[DFT-PBEsol] PbBi (P4/mmm), (110) surface, 4.9 Å film: surface formation energy = 0.33 J/m2
[PET-MAD-S 1.6 (machine-learned potential)] monoclinic ordered Hf0.5Ti0.5S2 (#7): B0 = 101 GPa
[WC] L12 Ni3Pd, (111) surface plane, slab thickness = 4.2 Å (remark: doubtful: it includes the strain energy of another functional's geometry): surface formation energy = 2.22 J/m2
[r2SCAN+D3(BJ)-ATM] triclinic TiSnGeSiO8 (#1) (remark: doubtful): harmonic average of the effective mass of holes over crystal directions = 3.642 m0
[PW91] tetragonal bismuth oxyselenide (#139): calculated largest energy gap near the Fermi level = 0.403 eV, calculated E_LUMO − E_HOMO = 0.403 eV
[DFT-r2SCAN] orthorhombic boron nitride (#42), neutral O interstitial defect (O_{i}), simulation box of 24 atoms: calculated largest energy gap near the Fermi level = 3.489 eV, calculated E_LUMO − E_HOMO = 3.489 eV [experiment: undoped BN (hexagonal, P63/mmc): band gap = 5.9 eV]
[DFT-PBEsol] wurtzite GaAs (P63mc), (10-10) surface, 10.4 Å film: EA = 3.95 eV [experiment: GaAs (cubic, F-43m): electron affinity = 4.07 eV]
[rev-vdW-DF2] trigonal HfSnSe3Te (#156) (remark: doubtful: it includes the strain energy of another functional's geometry): ΔHf = -0.70 eV atom⁻¹
[DFT-r2SCAN] tetragonal HfSnGe2O8 (#82), Sb substitutional on Ge (Sb_{Ge}) (site 1 of 2), sublattice concentration 1/8: total spin magnetic moment of the cell = 0.926 μ_B, maximum local spin moment = 0.246 μ_B
[DFT-PBE] chalcopyrite cadmium tin diphosphide (#122): single-crystal elastic constant C44 = 39.10 GPa, VRH Poisson's ratio = 0.283, speed of sound (longitudinal, polycrystalline) = 4.540 km s⁻¹, polycrystalline shear wave velocity = 2.495 km s⁻¹, θD^el = 278.9 K [experiment: Debye temperature = 264 K (chalcopyrite)]
[DFT-PBE] trigonal YIn2N3 (#164), neutral N vacancy (V_{N}) (next to 3 In and 3 Y), simulation box of 24 atoms (remark: doubtful: the moment doesn't fit the electron count, so bands are partly filled on this k-mesh): total spin magnetic moment of the cell = 0.624 μ_B, maximum local spin moment = 0.033 μ_B
[DFT-HSE06] CdHgTe2 (Pmc21), (110) surface, 8.0 Å film: calculated lowest direct bandgap = 1.686 eV